DFT results

crystal & theory & length of the newly formed Nb–O bond in the first product [angstrom] & MBO(Nb–O) for the new bond in the first product & Hirshfeld charge of Nb in the first product [e] & r_H–Cl (new bond in product 2) [angstrom] & Mayer's bond order for the new hydrogen-chlorine bond in the second-listed product \\
\hline
gas-phase reaction Nb(OH)3Cl2 + H2O → Nb(OH)4Cl + HCl & ωB97X-D3(BJ) & 1.89 & 1.08 & 0.98 & 1.28 & 0.99 \\